Calculated properties

Au6CuAl2 in No. 12, under biaxial strain of +3.6% in the (001) plane | MACE-MPA-0 (machine-learned potential) | cell volume per atom 17.5 Å³/atom
MoS2 in No. 187, ε_biax = +3% in the (0001) plane, all other strains zero | r2SCAN+D3(BJ) | ΔE vs. the undeformed cell 27.07 meV atom⁻¹ | average of the two in-plane principal stresses (tension taken as positive) 7.642 GPa
inverse Heusler Mn2CoGe, +2.4% strain applied along the [110] axis | DFT-PBEsol (remark: doubtful) | density ρ 8.817 g/cm^3 | average distance from each atom to its closest neighbor 2.433 Å | shortest Mn nearest-neighbour distance 2.431 Å | distance from manganese to the furthest atom in its first coordination sphere 2.476 Å | average transverse strain -0.697 %
Ti4TaCu5 in No. 123 | DFT-PBEsol | reflectance at 589 nm 52.04 % | refractive index at 589 nm 2.314 | refractive index at 193 nm 1.314 | absorption index k at 193 nm 1.977
HfFe4Zr in No. 216, -2% strain applied along the [001] axis | DFT-PBEsol | density ρ 10.06 g/cm^3 | average distance from each atom to its closest neighbor 2.550 Å | shortest Hf nearest-neighbour distance 2.814 Å | distance from hafnium to the furthest atom in its first coordination sphere 2.980 Å | average transverse strain 0.731 %
orthorhombic PdGe, pressure: 5 GPa | DFT (r2SCAN) | distance from palladium to the furthest atom in its first coordination sphere 2.943 Å | relative volume change -3.272 %
VPb2 in No. 180 | DFT-PBEsol (remark: not the ground state) | DOS within ~0.2 eV of E_F 0.773 states/eV per atom | spin polarization ratio near the Fermi energy 15.12 % | maximum atom-resolved spin moment 1.331 Bohr magnetons
Na2InAlSe4 in I-4 | WC | calculated minimum vertical band gap 1.893 eV